Simulation summary

compound & space group & theory & result \\
\hline
tetragonal Al₆IrNiRh₄ & No. 139 & PET-OMat-S (machine-learned potential) & lowest ω_opt(Γ) (< 0 if imaginary) 100.9 cm-1 \\
HfZnGa2 & C2/m & N12 & V/N 16 Å³ per atom \\